Crystal, Case, Method, Remark, Result
4H-SiC/SiO2 heterostructure formed on the polar faces, "Si vacancy (charge +1; spin moment 1 μB; 3.8 Å into the 4H-SiC from the interface at the C face (000-1) of 4H-SiC; nearest its centre are C at 0.5 Å, C at 1.7 Å and C at 1.7 Å) in a stack", PBEsol on HSE06 geometries, atoms' shifts narrowly missed their lab check; one small model of the interface; atoms move off their sites, "defect-induced Si 2p core-level binding energy shift (initial-state approximation, mean of 2 atoms at 3.1 Å from the defect centre, higher-valued of 2 groups there) 0.94 eV; initial-state contribution to the defect-induced Si 2p binding-energy shift ΔEB of an individual atom 3.2 Å from the defect center (algebraically lower of 2 distinct shifts at that distance) 0.23 eV; change in Si 2p binding energy on introducing the defect (initial-state model, single atom, higher in value of 2 kinds of site 3.2 Å from the defect centre) 0.93 eV; initial-state C 1s BE with the defect minus that without it, for one atom 3.5 Å from the defect center 0.67 eV"
SiO2/Si(110), "Si dangling bond (backed by two O and one Si) with added O (charge -1; 1.8 Å into the amorphous SiO2 from the interface; nearest its centre are O at 0.8 Å, Si at 0.8 Å and O at 2.0 Å) in a stack", PBEsol on HSE06 geometries, atoms' shifts narrowly missed their lab check; one small model of the interface, "initial-state Si 2p BE with the defect minus that without it, for one atom 3.7 Å from the defect center -0.08 eV; initial-state O 1s BE with the defect minus that without it, for one atom 4.0 Å from the defect center -0.06 eV; initial-state O 1s BE with the defect minus that without it, for one atom 4.2 Å from the defect center -0.17 eV; initial-state Si 2p BE with the defect minus that without it, for one atom 4.5 Å from the defect center -0.61 eV"